Computed values

CuCo$_2$Al$_3$ (I4/mmm) by PBEsol+DMFT => maximum long-time d-shell magnetic moment in the paramagnetic phase 0.248 μ_B, largest instantaneous d-shell magnetic moment 1.331 μ_B, quasiparticle mass renormalisation 1.416
Pd$_7$Hg (Fm$\bar{3}$m) by PBEsol+DMFT => maximum long-time d-shell magnetic moment in the paramagnetic phase 0.100 μ_B, largest instantaneous d-shell magnetic moment 0.694 μ_B, quasiparticle mass renormalisation 1.203
V12SnAs3 (Fm-3) by PBEsol+DMFT => maximum long-time d-shell magnetic moment in the paramagnetic phase 0.191 μ_B, largest instantaneous d-shell magnetic moment 1.878 μ_B, quasiparticle mass renormalisation 1.292
Co$_2$Pt$_2$Ni (Imm2), -1.5% (001) biaxial strain by PBEsol+DMFT => maximum long-time d-shell magnetic moment in the paramagnetic phase 1.158 μ_B, largest instantaneous d-shell magnetic moment 1.740 μ_B, quasiparticle mass renormalisation 2.496
FeSi (P21/c) by PBEsol+DMFT => maximum long-time d-shell magnetic moment in the paramagnetic phase 0.437 μ_B, largest instantaneous d-shell magnetic moment 1.683 μ_B, quasiparticle mass renormalisation 1.567
C$_{14}$H$_{24}$N$_2$NiO$_{15}$P$_4$ (C2/c), under 2 GPa pressure by PBEsol+DMFT => maximum long-time d-shell magnetic moment in the paramagnetic phase 1.847 μ_B, largest instantaneous d-shell magnetic moment 1.891 μ_B
NiVO$_4$ (Imma) by PBEsol+DMFT => maximum long-time d-shell magnetic moment in the paramagnetic phase 0.929 μ_B, largest instantaneous d-shell magnetic moment 1.426 μ_B
AuRhS2 (P2/c) by PBEsol+DMFT => maximum long-time d-shell magnetic moment in the paramagnetic phase 0.018 μ_B, largest instantaneous d-shell magnetic moment 1.160 μ_B